Computed values

According to r2SCAN, Ca₂BN₂ (I4/mmm, tetragonal) has a maximum magnetic moment on an individual atom of 0.08 Bohr magnetons, a μ_0M_s of 0.13 T, a magnitude of the spin polarization at the Fermi level of 20 % and a ferromagnetic stabilization energy relative to the lowest competing magnetic order of 22 meV per magnetic atom.